Calculated properties

* elementary step Al(CH3CH(CH2)CH3)F2* → F* + Al(CH3CH(CH2)CH3)F* on the Al termination of Al3Ti(110): RPBE//rev-vdW-DF2 E_TS − E_IS, with the adsorbed reactant as initial state 0.53 eV, apparent activation energy relative to the gas-phase reactant -0.53 eV
* Si(111), with one H on each top Si atom, etch step (*Si)3Si• + NF3(g) → (*Si)3SiF + NF2(g) (the dangling bond taking F from NF3), 1.15 nm² cell: transition-state theory on HSE06-D3(BJ)//r2SCAN+rVV10 with a CCSD(T) cluster correction (remark: this method missed its lab check on barriers; semilocal DFT tends to lower or remove radicals' barriers) log10 of the forward rate per vacant site (s⁻¹) from the gas at a reactant partial pressure of 1 Torr and 25 °C -1.7, log10 of the forward rate per vacant site (s⁻¹) from the gas at a reactant partial pressure of 1 Torr and 250 °C 0.4, log10 of the forward rate per vacant site (s⁻¹) from the gas at a reactant partial pressure of 1 Torr and 600 °C 1.7, log10 k (k in s⁻¹, reaction from the adsorbed state, 25 °C) 7.2
* Ti in place of one Pd atom 2.3 Å below the Pd(111) surface: BEEF-vdW on rescaled rev-vdW-DF2 geometries (remark: the same calculation in rev-vdW-DF2 missed its lab check on pure metals) substitutional energy of Ti at the Pd site (μ_Ti and μ_Pd from the pure solids) -3.37 eV, E_seg (vs. equivalent site 4.5 Å deep, negative when this site is preferred) -0.22 eV
* monoclinic HfO2, ruthenium substituting for hafnium, total spin moment of 2 μB in the 0 charge state and 1 μB in the -1 charge state: r2SCAN total mass-weighted distortion ΔQ (0/-1) 1.48 amu^½ Å, largest atom displacement on changing charge state, 0/-1 0.09 Å
* wurtzite GaN with Fe on 25% of the cation sites, stress-free, one quasi-random Ga36Fe12N48 cell: HSE06 (remark: the same calculation in r2SCAN+rVV10 missed its lab check; an electronic state is unsure) ε∞ (E ⊥ c) 5.71, high-frequency dielectric constant parallel to the c axis 5.89
* amorphous WO3 with 4.1 OH per nm² (a model of tungsten's native oxide), reaction Ru(dmpd)2 → C14H21Ru* + H* (by C-H scission; Ru(dmpd)2 = bis(2,4-dimethylpentadienyl)ruthenium), 1.46 nm² cell, gas at 10 Pa: transition-state theory on optB88-vdW//r2SCAN+rVV10 (remark: r2SCAN+rVV10 missed its lab check on sticking probabilities; a higher saddle may lie on the way; an unconfirmed saddle; an upper limit; one patch of a glass that a learned potential made; with estimated vibrations) log k (base 10, k in s⁻¹) for the surface reaction from the adsorbed state at 250 °C -5.1
* indium-doped wurtzite GaN (16.7% of cation sites), zero stress, one Ga40In8N48 SQS supercell, coherent switching path through the planar layered-hexagonal structure: r2SCAN+rVV10 (remark: not checked against measurements) ferroelectric switching barrier 457.7 meV per formula unit, ΔE between final and initial polarization states, E_final − E_initial, with dopants kept on their original sites 0.2 meV per formula unit, P_s = ΔP/2 along the c axis 128.8 μC cm⁻²
* self-trapped holes (a peroxide at charge +2) in amorphous InGaZnO4 (cooled at 3 K/ps), on atoms within a few Å of an O site at the top of the valence band, originally bonded to Ga at 1.82 Å, Zn at 1.98 Å, Zn at 2.02 Å, Zn at 2.11 Å: r2SCAN (remark: a learned potential made the glass; not checked against measurements, and a related check on crystals missed; a single hole may be bound too weakly; one site in one model) (+/2+) charge transition level below the CBM 1.36 eV, (+/2+) charge transition level above the VBM 0.08 eV
* the reaction IrCl(CO)3* + AlH3* → Ir(CO)3* + AlH3Cl* on Ir(111): RPBE//rev-vdW-DF2 (remark: this method puts whole depositions too far uphill; a bond is so stretched that an adsorbate may be little more than its pieces) reaction energy relative to isolated adsorbed species, without coadsorbate interactions -1.72 eV
* β-Si3N4 (0001) surface without adsorbates, surface Si atom (bonded to 3 N, and to C of the adsorbate; 0.2 Å below the adsorbate-free surface's top heavy atom; one of 3 alike) beside reacted AlMe3 (split into Al (on N) and 3 × CH3 (on Si)), surface concentration Γ = 0.67 nm⁻²: r2SCAN on r2SCAN+rVV10 geometries (remark: the surface is metastable, as it has a lower form; other products may be lower) atoms-in-molecules (AIM) charge on Si in the ground state 2.98 e, Si Bader charge (core-hole state, incl. hole charge) 2.60 e
* Mo(110) (clean surface), MoOF4 adsorbed on a full inhibitor layer of (dimethylamino)trimethylsilane (bound by SiMe3(NMe2) → SiC5H14N* + ½ H2; 2.0 per nm²), less one molecule per cell,, slab cell with a surface area of 1.54 nm²: transition-state theory on r2SCAN+rVV10 (remark: not checked against measurements; with estimated vibrations) activation energy of non-dissociative desorption at 400 °C (Arrhenius) 4.35 eV, base-10 logarithm of the Arrhenius A factor for non-dissociative desorption in s⁻¹ at 400 °C 17.2, common logarithm of k_des in s⁻¹ for the molecularly adsorbed species leaving intact at 250 °C -24.7, common logarithm of k_des in s⁻¹ for the molecularly adsorbed species leaving intact at 400 °C -15.4, common logarithm of k_des in s⁻¹ for the molecularly adsorbed species leaving intact at 550 °C -9.5
* combined attack of HF and H3O⁺ on a Hf(OH)3-OHf(OH)3 cluster representing HfO2 with Hf–O bond rupture in aqueous medium, explicit solvation by 3 extra waters, 1 molar etchant in preassociated form, bond from metal to entering group formed first: LC-ωPBE-D3(BJ)/SMD//B3LYP-D4 (remark: this method missed its lab check; includes the metal's uptake of water; the metal may hold too few waters; forms with a further bridge, which can be much lower, were left out) Gibbs energy change ΔG for forming the prereaction complex from the separated reactants at 25 °C -163.3 kJ/mol, Gibbs free energy change at 25 °C from the separated reactants to transition state 1 (Hf-F bond-forming step) -114.9 kJ/mol, G_rel of the intermediate after coordination of a new non-water ligand to the metal and before bond cleavage (25 °C, reference: separated reactants) -199.9 kJ/mol, Gibbs free energy of TS2 (Hf–O bond cleavage) relative to the separated reactants at 25 °C -129.9 kJ/mol, Gibbs energy ΔG of the post-reactive complex relative to the reactants at infinite separation (25 °C) -181.1 kJ/mol